Computed values

Crystal & Case & Theory & Remark & Result \\
\hline
neutral Si atom interacting with a neutral K atom in vacuum & lowest electronic state found, relative to the separate atoms & scalar-relativistic MP2 & not checked against measurements & interaction energy (1.6 Å apart) 8.458 eV; interaction energy (1.8 Å apart) 4.465 eV; interaction energy (2 Å apart) 2.348 eV; interaction energy (2.2 Å apart) 0.557 eV; interaction energy (2.4 Å apart) -0.570 eV; interaction energy (2.6 Å apart) -1.186 eV \\
neutral Li atom interacting with a neutral Kr atom in vacuum & lowest electronic state found, relative to the separate atoms & scalar-relativistic PBE0 & not checked against measurements & interaction energy (0.35 Å apart) 677.2 eV; interaction energy (0.4 Å apart) 500.7 eV; interaction energy (0.45 Å apart) 373.5 eV; interaction energy (0.5 Å apart) 280.8 eV; interaction energy (0.6 Å apart) 165.3 eV; interaction energy (0.7 Å apart) 104.0 eV \\
an isolated pair of neutral Fe and Cs atoms & lowest electronic state found, relative to the separate atoms & scalar-relativistic Hartree-Fock & not checked against measurements & interaction energy (1.3 Å apart) 50.54 eV; interaction energy (1.4 Å apart) 35.77 eV; interaction energy (1.5 Å apart) 25.48 eV; interaction energy (1.6 Å apart) 18.62 eV; interaction energy (1.8 Å apart) 10.54 eV; interaction energy (2 Å apart) 6.565 eV \\
neutral As atom interacting with a neutral Y atom in vacuum & lowest electronic state found, relative to the separate atoms & scalar-relativistic PBE0 & not checked against measurements & interaction energy (0.3 Å apart) 8217.4 eV; interaction energy (0.35 Å apart) 5554.1 eV; interaction energy (0.4 Å apart) 3846.2 eV; interaction energy (0.45 Å apart) 2750.7 eV; interaction energy (0.5 Å apart) 2038.0 eV; interaction energy (0.6 Å apart) 1109.9 eV \\
neutral Fe atom interacting with a neutral Pt atom in vacuum & lowest electronic state found, relative to the separate atoms & scalar-relativistic MP2 & not checked against measurements; lacks spin-orbit coupling, which matters here; far from CCSD(T), as second order isn't enough & interaction energy (1.4 Å apart) 17.88 eV \\
neutral Sr atom interacting with a neutral Ba atom in vacuum & lowest electronic state found, relative to the separate atoms & scalar-relativistic Hartree-Fock & not checked against measurements & interaction energy (0.8 Å apart) 637.3 eV; interaction energy (0.9 Å apart) 416.6 eV; interaction energy (1 Å apart) 285.4 eV; interaction energy (1.1 Å apart) 200.8 eV; interaction energy (1.2 Å apart) 143.2 eV; interaction energy (1.3 Å apart) 102.8 eV \\
neutral Ge atom interacting with a neutral La atom in vacuum & lowest electronic state found, relative to the separate atoms & scalar-relativistic Hartree-Fock & not checked against measurements & interaction energy (0.3 Å apart) 10547.2 eV; interaction energy (0.35 Å apart) 7155.2 eV; interaction energy (0.4 Å apart) 4943.1 eV; interaction energy (0.45 Å apart) 3472.6 eV; interaction energy (0.5 Å apart) 2524.9 eV; interaction energy (0.6 Å apart) 1430.0 eV \\
an isolated pair of neutral Na and Bi atoms & lowest electronic state found, relative to the separate atoms & scalar-relativistic Hartree-Fock & not checked against measurements & interaction energy (0.6 Å apart) 789.4 eV; interaction energy (0.7 Å apart) 475.4 eV; interaction energy (0.8 Å apart) 301.8 eV \\
an isolated pair of neutral B and Tl atoms & lowest electronic state found, relative to the separate atoms & scalar-relativistic r2SCAN & not checked against measurements & interaction energy (0.5 Å apart) 675.0 eV; interaction energy (0.6 Å apart) 389.3 eV; interaction energy (0.7 Å apart) 228.3 eV \\
an isolated pair of neutral Ca and La atoms & lowest electronic state found, relative to the separate atoms & scalar-relativistic ωB97M-V & not checked against measurements & interaction energy (0.6 Å apart) 1042.3 eV; interaction energy (0.7 Å apart) 620.5 eV; interaction energy (0.8 Å apart) 395.7 eV; interaction energy (0.9 Å apart) 264.7 eV; interaction energy (1 Å apart) 179.4 eV; interaction energy (1.1 Å apart) 120.2 eV \\
an isolated pair of neutral Na and Cs atoms & lowest electronic state found, relative to the separate atoms & scalar-relativistic r2SCAN & not checked against measurements & interaction energy (0.2 Å apart) 10570.5 eV; interaction energy (0.25 Å apart) 6519.1 eV; interaction energy (0.3 Å apart) 4338.1 eV; interaction energy (0.4 Å apart) 2139.9 eV; interaction energy (0.45 Å apart) 1549.1 eV; interaction energy (0.5 Å apart) 1150.5 eV \\
neutral Te atom interacting with a neutral I atom in vacuum & lowest electronic state found, relative to the separate atoms & scalar-relativistic ωB97M-V & not checked against measurements & interaction energy (1.4 Å apart) 68.28 eV; interaction energy (1.5 Å apart) 46.96 eV; interaction energy (1.6 Å apart) 31.86 eV; interaction energy (1.8 Å apart) 13.49 eV; interaction energy (2 Å apart) 4.413 eV; interaction energy (2.2 Å apart) 0.197 eV \\
neutral Y atom interacting with a neutral Nb atom in vacuum & lowest electronic state found, relative to the separate atoms & scalar-relativistic r2SCAN & not checked against measurements & interaction energy (1.4 Å apart) 30.98 eV; interaction energy (1.5 Å apart) 18.42 eV; interaction energy (1.6 Å apart) 10.29 eV; interaction energy (1.8 Å apart) 2.030 eV; interaction energy (2 Å apart) -0.758 eV; interaction energy (2.2 Å apart) -1.753 eV \\
neutral Fe atom interacting with a second neutral Fe atom in vacuum & lowest electronic state found, relative to the separate atoms & scalar-relativistic CCSD(T) & not checked against measurements & interaction energy (0.6 Å apart) 561.3 eV; interaction energy (0.7 Å apart) 303.0 eV; interaction energy (0.8 Å apart) 172.8 eV; interaction energy (0.9 Å apart) 100.2 eV; interaction energy (1 Å apart) 57.47 eV; interaction energy (1.1 Å apart) 32.56 eV \\
neutral Rb atom interacting with a neutral Rh atom in vacuum & lowest electronic state found, relative to the separate atoms & scalar-relativistic CCSD(T) & not checked against measurements & interaction energy (1 Å apart) 187.9 eV; interaction energy (1.1 Å apart) 115.9 eV; interaction energy (1.2 Å apart) 72.36 eV; interaction energy (1.3 Å apart) 45.27 eV; interaction energy (1.4 Å apart) 28.05 eV; interaction energy (1.5 Å apart) 16.98 eV \\
neutral V atom interacting with a neutral Se atom in vacuum & lowest electronic state found, relative to the separate atoms & scalar-relativistic PBE0 & not checked against measurements & interaction energy (1.2 Å apart) 44.44 eV; interaction energy (1.3 Å apart) 28.16 eV; interaction energy (1.4 Å apart) 16.81 eV; interaction energy (1.5 Å apart) 9.241 eV; interaction energy (1.6 Å apart) 4.174 eV; interaction energy (1.8 Å apart) -1.314 eV \\